When gaseous SiF2(NMe2) (name: (dimethylamido)difluorosilicon) is calculated with r2SCAN-D4//ωB97X-D3(BJ) (remark: not checked against measurements), the vertical ionization energy is 8.17 eV, the adiabatic ionization energy is 7.23 eV, the vertical electron affinity is 0.67 eV, the adiabatic electron affinity is 1.54 eV and the anion vertical detachment energy is 2.42 eV.